{"compound": "FePt₂Au", "space_group": "R3̄m, No. 166", "system": "(112̄0) surface plane, 6.9 Å thick layer", "method": "HSE06", "vacuum work function [eV]": 4.8}
{"compound": "PtNi₃", "space_group": "I4/mmm, No. 139", "system": "(100) surface plane, 7.2 Å thick layer", "method": "r2SCAN", "vacuum work function [eV]": 5.0}
{"compound": "rutile WO2", "space_group": "P42/mnm", "system": "(101) surface, 9.4 Å film", "method": "TASK", "vacuum work function [eV]": 3.2, "expt.": "WO2 (P21/c): work function 4.95 eV"}
{"compound": "TaPt8", "space_group": "I4/mmm", "system": "(110) surface, 11.8 Å film", "method": "BEEF-vdW", "vacuum work function [eV]": 5.5}
{"compound": "LaSb", "system": "(110) film, about 15 Å thick, with Y for the outermost La", "method": "vdW-DF3-opt2", "remark": "doubtful", "vacuum work function [eV]": 4.1}
{"compound": "Rh5Pt2", "space_group": "I4/mmm", "system": "(100) surface, 5.4 Å film", "method": "BLYP", "remark": "doubtful: the cells may differ in a second way, such as a distortion that only some of them made, so their differences needn't come from the stated change", "vacuum work function [eV]": 4.6}
{"compound": "Y₂Rh₂In", "space_group": "Immm, No. 71", "system": "(010) surface plane, 8.7 Å thick layer", "method": "r2SCAN", "vacuum work function [eV]": 3.7}
{"compound": "Mg4Sn3", "space_group": "Immm", "system": "(110) surface, 7.9 Å film", "method": "LDA", "vacuum work function [eV]": 4.0}
{"compound": "ScRhAs", "space_group": "Pnma", "system": "(001) surface, 15.0 Å film", "method": "r2SCAN", "vacuum work function [eV]": 3.4}
{"compound": "TaGeTe₄", "space_group": "Cmc2₁, No. 36", "system": "ultrathin sheet, 2 layers thick", "method": "LDA", "vacuum work function [eV]": 4.7}
{"compound": "NbPt₂", "system": "(110)-oriented slab, approximately 10 Å thick, with Ta on the outermost Nb sites", "method": "GAM", "vacuum work function [eV]": 4.8}
{"compound": "La₂NiAgZn", "space_group": "P2₁/m, No. 11", "system": "(001) surface plane, 6.9 Å thick layer", "method": "r²SCAN+rVV10", "vacuum work function [eV]": 3.0}
{"compound": "PtCu₃", "space_group": "I4/mmm, No. 139", "system": "(100) surface plane, 3.7 Å thick layer", "method": "r2SCAN", "vacuum work function [eV]": 4.9}
{"compound": "La₅FeAg₂", "space_group": "Pbam, No. 55", "system": "(100) surface plane, 9.1 Å thick layer", "method": "r2SCAN", "vacuum work function [eV]": 2.8}
{"compound": "Ga₃NPAs", "space_group": "Imm2, No. 44", "system": "(100) surface plane, 7.4 Å thick layer", "method": "LDA", "vacuum work function [eV]": 5.0}
{"compound": "AgMnSe2", "space_group": "P-3m1", "system": "(11-20) surface, 7.5 Å film", "method": "r2SCAN", "vacuum work function [eV]": 5.3}
{"compound": "Ga2S2Te", "system": "sheet", "method": "rev-vdW-DF2", "vacuum work function [eV]": 5.4}
{"compound": "Nb₂RhAl₃", "space_group": "P6₃/mmc, No. 194", "system": "(101̄0) surface plane, 13.5 Å thick layer", "method": "HSE06", "vacuum work function [eV]": 3.9}
{"compound": "ordered Sn₀.₅Ge₀.₅Bi₂Te₄", "system": "zirconium substitutional on bismuth (site 2 of 2) in a sheet, 1 of 8 replaced", "method": "N12", "remark": "doubtful", "vacuum work function [eV]": 3.8}
{"compound": "CdHg₂Te₃", "space_group": "F222, No. 22", "system": "(110) surface plane, 9.0 Å thick layer", "method": "HSE06", "remark": "doubtful", "vacuum work function [eV]": 4.2}
{"compound": "Sr₂Pd₂Ag", "space_group": "P4/mbm, No. 127", "system": "(100) surface plane, 18.5 Å thick layer", "method": "PBEsol", "vacuum work function [eV]": 2.6}
{"compound": "Ti₂Al₃", "space_group": "I4/mmm, No. 139", "system": "(100) surface plane, 5.6 Å thick layer", "method": "HSE06", "vacuum work function [eV]": 3.5}
{"compound": "IrPtSn₄", "space_group": "P4/mmm, No. 123", "system": "(101) surface plane, 11.1 Å thick layer", "method": "r²SCAN+rVV10", "vacuum work function [eV]": 4.4}
{"compound": "Sr2Pd4As3", "space_group": "I-4m2", "system": "(100) surface, 8.5 Å film", "method": "HSE06", "vacuum work function [eV]": 3.8}
{"compound": "Zr₅Ru₄Ni", "space_group": "P4/mmm, No. 123", "system": "(110) surface plane, 4.5 Å thick layer", "method": "PBEsol", "vacuum work function [eV]": 4.0}
{"compound": "YNiP₂", "space_group": "I4̄m2, No. 119", "system": "(100) surface plane, 9.4 Å thick layer", "method": "r²SCAN+rVV10", "vacuum work function [eV]": 4.0}
{"compound": "Co₂Pd", "space_group": "P6̄2m, No. 189", "system": "(101̄0) surface plane, 3.9 Å thick layer", "method": "PBEsol", "vacuum work function [eV]": 4.8}
{"compound": "Zr₅AlPb₂", "space_group": "I4/mcm, No. 140", "system": "(101) surface plane, 9.9 Å thick layer", "method": "r²SCAN+rVV10", "vacuum work function [eV]": 3.7}
{"compound": "NbV₅", "space_group": "P3̄m1, No. 164", "system": "(101̄0) surface plane, 14.8 Å thick layer", "method": "AM05", "vacuum work function [eV]": 3.3}
{"compound": "Au₂Al", "space_group": "Fm3̄m, No. 225", "system": "(110) surface plane, 8.5 Å thick layer", "method": "rev-vdW-DF2", "remark": "doubtful", "vacuum work function [eV]": 4.9}
{"compound": "FeCo₂Al₃", "space_group": "P4/mmm, No. 123", "system": "(110) surface plane, 6.0 Å thick layer", "method": "r2SCAN", "remark": "doubtful", "vacuum work function [eV]": 4.7}
{"compound": "Hf3CoGe2", "space_group": "Pnma", "system": "(100) surface, 10.5 Å film", "method": "optB88-vdW", "vacuum work function [eV]": 4.0}